DFT results

## pristine Ag(111) surface, reaction Ti(NMe2)4 → Ti(NMe2)3* + NMe2* (dissociative adsorption), lateral cell area of 1.15 nm²
r2SCAN+rVV10 results
transition-state interatomic distance of the Ti–N bond broken in the reaction: 3.11 Å
lower bound on the imaginary mode frequency at the first-order saddle point: 46 cm^-1